Compound & Space group & Method & Formation energy [eV per atom] \\
\hline
CuIrZr$_4$ & Cmmm, #65 & rMS-RPBEl & -0.41 \\
Hg$_2$SSe & P$\bar{4}$m2, #115 & GGA-PBEsol & -0.20 \\